Simulation summary

We ran PET-OMat-S (machine-learned potential) on ordered Ge0.25Si0.75C (P3m1, trigonal) and found that its formation energy from the elements is -0.09 eV atom⁻¹.
We ran SevenNet-0 (machine-learned potential) on rock-salt SrSe (-1.2% uniaxial strain parallel to [001]) and found that its ΔE vs. the undeformed cell is 1.110 meV per atom and its uniaxial tensile stress (negative in compression) is -0.967 GPa.
When SiS2 (C2, monoclinic) is calculated with DFT (PBEsol), the hole conductivity effective mass (directional harmonic mean) is 1.480 m_0.
We ran DFT (PBE) on CdZnO2 (Cm) (+1.5% biaxial strain in the (001) plane) and found that its ΔE vs. the undeformed cell is 2.218 meV per atom and its half-trace of the in-plane stress tensor (compression negative) is 1.709 GPa.
When ZrHfSiO6 (P2) (+4.5% uniaxial strain along [010], other dimensions held) is calculated with DFT (PBEsol), the mean distance to the closest neighbouring atom is 1.785 angstrom, the minimum distance from Si to its nearest neighbors is 1.648 angstrom and the first-shell Si bond distance (max.) is 1.649 angstrom.
When Ruddlesden-Popper Sr2HfO4 (I4/mmm, tetragonal) (-0.8% (100) biaxial strain) is calculated with MACE-MPA-0 (machine-learned potential), the cell volume per atom is 15.3 A^3/atom.
We ran DFT-LDA on TiNiSi4 (Amm2, orthorhombic) (at 2 gigapascals) and found that its electronic density of states near the Fermi level (within about 0.2 eV) is 0.559 states/eV per atom.
When antiperovskite Sc3InN (Pm-3m, cubic) is calculated with DFT (PBE), the VRH Poisson's ratio is 0.193, the longitudinal wave velocity of the polycrystalline aggregate is 6.634 km/s, the transverse sound velocity v_t of the polycrystalline aggregate is 4.091 km/s and the Debye temperature derived from elastic moduli is 513.6 K.
When ordered In0.75Al0.25P (Cm, monoclinic) (-2.4% uniaxial strain parallel to [001]) is calculated with DFT (PBE), the ΔE vs. the undeformed cell is 4.353 meV per atom and the uniaxial tensile stress (negative in compression) is -2.210 GPa.
We ran DFT (PBE) on YTaBr2Cl6 (P1) (+1% uniaxial strain along [001], other dimensions held) and found that its m_e* is 2.21 m_0.
We ran r2SCAN meta-GGA on In2Al3BN6 (P3m1, trigonal) and found that its theoretical band gap is 0.59 eV.
When MgSiN2 (R3m) is calculated with DFT (PBE), the theoretical band gap is 1.50 eV. In experiments on MgSiN2 (Pna21), the band gap is 5.6 eV (X-ray emission and absorption).
We ran rigid-ion Morse (force field) on SnGeTi2O8 (Pmmm, orthorhombic) (+1.6% uniaxial strain parallel to [001]) and found that its cell volume per atom is 10.7 A^3/atom.
When CoTiNiAl (Pmmm, orthorhombic) (lattice fixed to that of CoPtNiAl) is calculated with r2SCAN meta-GGA, the net spin moment is 0.00 μB per atom.
We ran r²SCAN+D4 on LiCH3S3 (Pna2_1, orthorhombic) (remark: doubtful) and found that its m_e* is 6.25 m_0.
We ran PBE+D3(BJ) on WSnS4 (Pmma) (+0.5% uniaxial strain along [010]) and found that its theoretical band gap is 0.00 eV.
When karrooite (MgTi2O5) is calculated with DFT (PBEsol) (remark: doubtful: it includes the strain energy of another functional's geometry), the formation energy from the elements is -3.11 eV atom⁻¹. In the lab, it shows a formation enthalpy of -2509.3 kJ/mol, or -3.251 eV/atom (298 K, solution calorimetry).
We ran DFT (PBE) on In5GaP3As3 (Cm) (remark: doubtful: the gap is so narrow that the bands may be inverted) and found that its m_e* is 0.02 m_0.
When Pt3Al4 (C2/m) is calculated with WC, the electronic density of states near the Fermi level (within about 0.2 eV) is 0.387 states/eV per atom.
We ran DFT (PBE) on Pb2SnTiO6 (P4mm, tetragonal) (-1.5% (001) biaxial strain) and found that its lattice parameter a is 5.584 angstrom, its mass per unit volume is 7.878 g cm⁻³, its mean distance to the closest neighbouring atom is 2.049 angstrom, its minimum distance from Ti to its nearest neighbors is 1.739 angstrom and its first-shell Ti bond distance (max.) is 1.739 angstrom.
When Ag4CuNiSn2 (Pmm2, orthorhombic) is calculated with r2SCAN meta-GGA, the theoretical band gap is 0.00 eV.
We ran EAM (force field) on PdFe (P-6m2) and found that its G_Hill is 46.58 GPa, its polycrystalline Young's modulus (Hill) is 127.4 GPa, its elastic modulus C11 is 250.3 GPa, its elastic modulus C12 is 157.2 GPa, its elastic modulus C13 is 102.3 GPa and its elastic modulus C33 is 229.0 GPa.
When SiGe7 (Pmm2) is calculated with DFT (PBEsol), the cell volume per atom is 22.4 A^3/atom.
When cubic KTaO3 (+2.4% (111) biaxial strain) is calculated with MACE-MPA-0 (machine-learned potential), the lowest zone-center optical phonon frequency (negative if imaginary) is -145.4 1/cm.